Simulation summary

Calculations on the H_i-O_i defect pair in copper (Fm-3m) (108-site supercell) with PBEsol on rescaled r2SCAN geometries (remark: not checked against measurements) yield a binding energy (of the most stable configuration found, positive if they attract) of 0.027 eV.
With PBEsol on rescaled r2SCAN geometries, we obtain for Ru on one Al site paired with F displaced from the center of a second, vacant Al site in aluminum (Fm-3m) (108-site supercell, 4.46 Å apart, on lattice sites 4.88 Å apart, sharing 1 host neighbour, F beside 3 Al) (remark: the same calculation in r2SCAN missed its lab check on indium's pairs in Cu and Ag; takes r2SCAN's k-mesh correction, which is too large for this functional; may include binding to the vacancy beside F; may not be converged with the k-mesh) a binding energy (positive if they attract) of 0.094 eV.
Calculations on one Sr atom on a free-standing 1H-WS2 sheet with an isolated W vacancy with r2SCAN+rVV10 (remark: this method missed its lab check) yield a binding energy (at its deepest site, against the free atom, positive if bound) of 5.02 eV, an energy relative to the free atom (at the transition state for passing through) of -3.66 eV, an energy relative to bulk Sr (at its deepest site) of -3.04 eV, an energy relative to bulk Sr (at the transition state for passing through) of -1.68 eV, an energy relative to an adatom on the pristine sheet (at its deepest site) of -3.76 eV and an energy relative to an adatom on the pristine sheet (at the transition state for passing through) of -2.40 eV.
With r2SCAN+rVV10 on rev-vdW-DF2 geometries, we obtain for one Y atom on a free-standing pristine NbS2 monolayer with the trigonal prismatic 1H structure (remark: this method missed its lab check; noisy, as this method makes the sheet falsely magnetic) a binding energy (at its deepest site, against the free atom, positive if bound) of 7.02 eV and an energy relative to the free atom (at the transition state for passing through) of -2.16 eV.
Calculations on individual Ru atom on free-standing graphene with a pore-6 defect (six atoms of one ring removed), its 6 edge atoms each decorated with a single H with r2SCAN+rVV10 (remark: this method missed its lab check; a lower state that displaces an atom of the sheet isn't counted; a site away from the opening is lower) yield a binding energy (at its deepest site, against the free atom, positive if bound) of 1.72 eV, an energy relative to bulk Ru (at its deepest site) of 4.95 eV and an energy relative to an adatom on the pristine sheet (at its deepest site) of -0.28 eV.
Calculations on the C-N pair (interstitial C and interstitial N) in CuAl2 (I4/mcm) (θ phase structure, 96-site supercell, 4.95 Å apart, sharing no host neighbours, C beside 4 Al, N beside 4 Al) with RPBE on rescaled r2SCAN geometries (remark: not checked against measurements; may not be converged with the k-mesh) yield a binding energy (positive if they attract) of -0.001 eV.
With RPBE on r2SCAN+rVV10 geometries, we obtain for one Mo atom on free-standing graphene with a 21.8° tilt boundary of pentagons and heptagons (remark: the same calculation in r2SCAN+rVV10 missed its lab check) a binding energy (at its deepest site, against the free atom, positive if bound) of 0.18 eV, an energy relative to the free atom (at the transition state for passing through) of 3.48 eV, an energy relative to an adatom on the pristine sheet (at its deepest site) of -0.36 eV and an energy relative to an adatom on the pristine sheet (at the transition state for passing through) of 3.31 eV.
Calculations on individual K atom on free-standing graphene with a pore-6 defect (six atoms of one ring removed), its 6 edge atoms each decorated with a single H with HSE06+rVV10 on r2SCAN+rVV10 geometries (remark: the same calculation in r2SCAN+rVV10 missed its lab check) yield a binding energy (at its deepest site, against the free atom, positive if bound) of 1.23 eV, an energy relative to the free atom (at the transition state for passing through) of 0.80 eV, an energy relative to an adatom on the pristine sheet (at its deepest site) of 0.10 eV and an energy relative to an adatom on the pristine sheet (at the transition state for passing through) of 2.14 eV.
With r2SCAN+rVV10, we obtain for Co single atom + V_S(top) + V_S(bottom), nearest pair, in free-standing 1T-HfS2 monolayer (remark: this method missed its lab check; may not be converged) a binding energy (at its deepest site, against the free atom, positive if bound) of 4.85 eV, an energy relative to the free atom (at the transition state for passing through) of -3.14 eV, an energy relative to bulk Co (at its deepest site) of 0.05 eV, an energy relative to bulk Co (at the transition state for passing through) of 1.75 eV, an energy relative to an adatom on the pristine sheet (at its deepest site) of -1.31 eV and an energy relative to an adatom on the pristine sheet (at the transition state for passing through) of 0.40 eV.
With r2SCAN+rVV10, we obtain for a lone Li atom on free-standing graphene with a 4-vacancy cluster comprising one C site and its three adjacent sites (remark: this method missed its lab check) a binding energy (at its deepest site, against the free atom, positive if bound) of 2.90 eV, an energy relative to the free atom (at the transition state for passing through) of -2.81 eV, an energy relative to bulk Li (at its deepest site) of -1.28 eV, an energy relative to bulk Li (at the transition state for passing through) of -1.19 eV, an energy relative to an adatom on the pristine sheet (at its deepest site) of -1.51 eV and an energy relative to an adatom on the pristine sheet (at the transition state for passing through) of -1.43 eV.
Calculations on one Ta atom on free-standing monolayer 1H-WSe2 with two Se vacancies, one in each face and as close as they can be with RPBE on r2SCAN+rVV10 geometries (remark: the same calculation in r2SCAN+rVV10 missed its lab check) yield a binding energy (at its deepest site, against the free atom, positive if bound) of 5.01 eV, an energy relative to the free atom (at the transition state for passing through) of -2.63 eV, an energy relative to an adatom on the pristine sheet (at its deepest site) of -3.82 eV and an energy relative to an adatom on the pristine sheet (at the transition state for passing through) of -1.44 eV.
Calculations on the Ti-C pair (Ti on Ru's site and interstitial C) in Ru (P63/mmc) (96-site supercell, 4.52 Å apart, sharing 1 host neighbour, C beside 6 Ru) with PBEsol on rescaled r2SCAN geometries (remark: not checked against measurements; may not be converged with the k-mesh) yield a binding energy (positive if they attract) of 0.056 eV.
With RPBE on r2SCAN+rVV10 geometries, we obtain for one Pd atom on free-standing graphene with a six-atom hole (one ring) (remark: the same calculation in r2SCAN+rVV10 missed its lab check) a binding energy (at its deepest site, against the free atom, positive if bound) of 5.96 eV and an energy relative to an adatom on the pristine sheet (at its deepest site) of -5.30 eV.
With HSE06+rVV10 on r2SCAN+rVV10 geometries, we obtain for single Mn atom on Se-deficient freestanding monolayer 1T-HfSe2, one Se atom removed from the top surface (remark: the same calculation in r2SCAN+rVV10 missed its lab check) a binding energy (at its deepest site, against the free atom, positive if bound) of 2.29 eV, an energy relative to the free atom (at the transition state for passing through) of -0.61 eV, an energy relative to an adatom on the pristine sheet (at its deepest site) of -0.62 eV and an energy relative to an adatom on the pristine sheet (at the transition state for passing through) of 1.06 eV.
Calculations on single Zr atom on free-standing monolayer 1H-MoS2 with one S of the top layer substituted by O with rev-vdW-DF2 on r2SCAN+rVV10 geometries (remark: the same calculation in r2SCAN+rVV10 missed its lab check; a lower state that displaces an atom of the sheet isn't counted) yield a binding energy (at its deepest site, against the free atom, positive if bound) of 4.46 eV and an energy relative to an adatom on the pristine sheet (at its deepest site) of -1.06 eV.
With RPBE on r2SCAN+rVV10 geometries, we obtain for a lone Bi atom on a free-standing graphene sheet with a 555777-type double vacancy (remark: the same calculation in r2SCAN+rVV10 missed its lab check) a binding energy (at its deepest site, against the free atom, positive if bound) of 0.21 eV, an energy relative to the free atom (at the transition state for passing through) of 8.28 eV, an energy relative to an adatom on the pristine sheet (at its deepest site) of -0.33 eV and an energy relative to an adatom on the pristine sheet (at the transition state for passing through) of 8.17 eV.
Calculations on Zn single atom + V_S(top) + V_S(bottom), nearest pair, in free-standing 1T-PtS2 monolayer with RPBE on r2SCAN+rVV10 geometries (remark: the same calculation in r2SCAN+rVV10 missed its lab check; the empty opening is metastable) yield a binding energy (at its deepest site, against the free atom, positive if bound) of 0.94 eV, an energy relative to the free atom (at the transition state for passing through) of 0.43 eV, an energy relative to an adatom on the pristine sheet (at its deepest site) of -0.77 eV and an energy relative to an adatom on the pristine sheet (at the transition state for passing through) of 0.60 eV.
Calculations on one Pt atom on a perfect, vacancy-free 1T-HfSe2 ML sheet (freestanding) with r2SCAN+rVV10 (remark: this method missed its lab check; may not be converged) yield a binding energy (at its deepest site, against the free atom, positive if bound) of 4.57 eV, an energy relative to the free atom (at the transition state for passing through) of -3.20 eV, an energy relative to bulk Pt (at its deepest site) of 1.54 eV and an energy relative to bulk Pt (at the transition state for passing through) of 2.91 eV.
With HSE06+rVV10 on r2SCAN+rVV10 geometries, we obtain for one Ir atom on suspended single-layer 1H-MoSe2 with a vacancy cluster of one Mo plus three nearest-neighbour Se atoms, cut from the top face (remark: the same calculation in r2SCAN+rVV10 missed its lab check) a binding energy (at its deepest site, against the free atom, positive if bound) of 7.55 eV and an energy relative to an adatom on the pristine sheet (at its deepest site) of -4.75 eV.
With r2SCAN+rVV10, we obtain for single Ga atom on freestanding 1H-MoSe2 monolayer with an Se divacancy formed by removing the top and bottom Se atoms of one column (remark: this method missed its lab check) a binding energy (at its deepest site, against the free atom, positive if bound) of 2.41 eV, an energy relative to the free atom (at the transition state for passing through) of -0.41 eV, an energy relative to bulk Ga (at its deepest site) of 0.62 eV, an energy relative to bulk Ga (at the transition state for passing through) of 2.62 eV, an energy relative to an adatom on the pristine sheet (at its deepest site) of -1.17 eV and an energy relative to an adatom on the pristine sheet (at the transition state for passing through) of 0.84 eV.
Calculations on one Y atom on suspended graphene bearing a triple-vacancy defect with r2SCAN+rVV10 (remark: this method missed its lab check) yield a binding energy (at its deepest site, against the free atom, positive if bound) of 7.34 eV, an energy relative to the free atom (at the transition state for passing through) of -6.66 eV, an energy relative to bulk Y (at its deepest site) of -3.00 eV, an energy relative to bulk Y (at the transition state for passing through) of -2.32 eV, an energy relative to an adatom on the pristine sheet (at its deepest site) of -5.59 eV and an energy relative to an adatom on the pristine sheet (at the transition state for passing through) of -4.91 eV.
Calculations on Cs on free-standing divacancy graphene with RPBE on r2SCAN+rVV10 geometries (remark: the same calculation in r2SCAN+rVV10 missed its lab check) yield a binding energy (at its deepest site, against the free atom, positive if bound) of 1.95 eV, an energy relative to the free atom (at the transition state for passing through) of 6.38 eV, an energy relative to an adatom on the pristine sheet (at its deepest site) of -0.85 eV and an energy relative to an adatom on the pristine sheet (at the transition state for passing through) of 7.48 eV.
With PBEsol on rescaled r2SCAN geometries, we obtain for the C_i-N_i defect pair in iridium (Fm-3m) (108-site supercell) (remark: not checked against measurements; may not be converged with the cell's size) a binding energy (of the most stable configuration found, positive if they attract) of 0.049 eV.
With rev-vdW-DF2 on r2SCAN+rVV10 geometries, we obtain for one Co atom on free-standing monolayer h-BN with a six-atom hole (one ring) (remark: the same calculation in r2SCAN+rVV10 missed its lab check) a binding energy (at its deepest site, against the free atom, positive if bound) of 4.79 eV and an energy relative to an adatom on the pristine sheet (at its deepest site) of -4.23 eV.
Calculations on one Re atom on a perfect, vacancy-free 1T-HfS2 ML sheet (freestanding) with rev-vdW-DF2 on r2SCAN+rVV10 geometries (remark: the same calculation in r2SCAN+rVV10 missed its lab check; may not be converged; a second code binds it more weakly) yield a binding energy (at its deepest site, against the free atom, positive if bound) of 4.29 eV and an energy relative to the free atom (at the transition state for passing through) of -2.61 eV.
With r2SCAN+rVV10, we obtain for one Cr atom on free-standing pristine monolayer InSe (remark: this method missed its lab check) a binding energy (at its deepest site, against the free atom, positive if bound) of 1.57 eV and an energy relative to bulk Cr (at its deepest site) of 2.18 eV.
Calculations on single Bi atom on free-standing monolayer 1H-MoS2 with a V_MoS6 vacancy complex (one Mo and its six S neighbours missing) with RPBE on r2SCAN+rVV10 geometries (remark: the same calculation in r2SCAN+rVV10 missed its lab check; the empty opening is metastable) yield a binding energy (at its deepest site, against the free atom, positive if bound) of 5.61 eV and an energy relative to an adatom on the pristine sheet (at its deepest site) of -5.66 eV.
With r2SCAN+rVV10, we obtain for one Zr atom on free-standing pristine monolayer 1T-TiS2 (remark: this method missed its lab check) a binding energy (at its deepest site, against the free atom, positive if bound) of 6.38 eV, an energy relative to the free atom (at the transition state for passing through) of -4.69 eV, an energy relative to bulk Zr (at its deepest site) of -0.42 eV and an energy relative to bulk Zr (at the transition state for passing through) of 1.27 eV.
With RPBE on r2SCAN+rVV10 geometries, we obtain for one Cs atom on a free-standing trigonal-prismatic (1H) WS2 monolayer with two adjacent S top-bottom pairs missing (remark: the same calculation in r2SCAN+rVV10 missed its lab check) a binding energy (at its deepest site, against the free atom, positive if bound) of 2.46 eV, an energy relative to the free atom (at the transition state for passing through) of 5.47 eV, an energy relative to an adatom on the pristine sheet (at its deepest site) of -1.57 eV and an energy relative to an adatom on the pristine sheet (at the transition state for passing through) of 6.36 eV.
Calculations on one Cl atom on free-standing monolayer h-BN with a divacancy with rev-vdW-DF2 on r2SCAN+rVV10 geometries (remark: barely checked against measurements) yield a binding energy (at its deepest site, against the free atom, positive if bound) of 4.08 eV, an energy relative to ½ Cl2 (at its deepest site) of -2.66 eV and an energy relative to an adatom on the pristine sheet (at its deepest site) of -3.33 eV.
Calculations on the Ti-H pair (Ti on Mo's site and interstitial H) in Mo (Im-3m) (108-site supercell, 2.81 Å apart, sharing 2 host neighbours, H beside 4 Mo) with RPBE on rescaled r2SCAN geometries (remark: not checked against measurements) yield a binding energy (positive if they attract) of 0.087 eV.
Calculations on single yttrium adatom on suspended monolayer GaS without defects with RPBE on r2SCAN+rVV10 geometries (remark: the same calculation in r2SCAN+rVV10 missed its lab check; a lower state that displaces an atom of the sheet isn't counted) yield a binding energy (at its deepest site, against the free atom, positive if bound) of 2.22 eV.